Computed values

compound, symmetry, system, functional, remark, result
B2 MgSc, Pm-3m, -, SevenNet-l3i5 (machine-learned potential), -, volume 23 Å³ per atom
RbK2InCl4, P2/m, -, PBEsol, doubtful, hole mass (harmonic mean over directions) 2.767 m_e
Ge3Si6C, Cm, uniaxially strained by -1.5% along [001], MACE-MPA-0 (machine-learned potential), -, volume 19 Å³ per atom
Co2Zn2Ge, P-3m1, uniaxially strained by -2.4% along [11-20], PBEsol+DMFT, -, largest lasting moment of a d shell in the paramagnet 0.173 μB; largest instantaneous moment of a d shell 1.351 μB; mass enhancement of the quasiparticles 1.370